Calculated properties

the reaction CH3CO* → CH2CO* + H* on W(110) | rev-vdW-DF2 | r(C···H) of the scissile bond in the transition structure 1.54 Å | transition-state imaginary-mode wavenumber with immobile slab atoms, sign dropped 977 cm⁻¹ | net QTAIM charge on the adsorbate in the transition state -1.34 e | zero-point energy correction to the forward activation energy -0.12 eV
CHNH* dissociation to CNH* + H* at the (111) surface of molybdenum | rev-vdW-DF2 | r(C···H) of the scissile bond in the transition structure 1.43 Å | transition-state imaginary-mode wavenumber with immobile slab atoms, sign dropped 839 cm⁻¹ | net QTAIM charge on the adsorbate in the transition state -1.39 e | zero-point energy correction to the forward activation energy -0.12 eV
conversion of adsorbed CH$_{2}$CHCHCH$_{2}$ and adsorbed oxygen into adsorbed CH$_{2}$CHCHCH and adsorbed OH on Ru(10$\bar{1}$5) | rev-vdW-DF2 | r(C···H) of the scissile bond in the transition structure 1.40 Å | d(H–O) at the transition state for the incipient bond 1.23 Å | transition-state imaginary-mode wavenumber with immobile slab atoms, sign dropped 1483 cm⁻¹ | net QTAIM charge on the adsorbate in the transition state -1.17 e | zero-point energy correction to the forward activation energy -0.20 eV
the reaction Ru(CH3CH(CH2)CH3)F4* → Ru(CH3C(CH2)CH3)F4* + H* on Al-terminated RuAl(100) | rev-vdW-DF2 | r(C···H) of the scissile bond in the transition structure 1.71 Å | transition-state imaginary-mode wavenumber with immobile slab atoms, sign dropped 945 cm⁻¹ | net QTAIM charge on the adsorbate in the transition state -3.14 e | zero-point energy correction to the forward activation energy -0.21 eV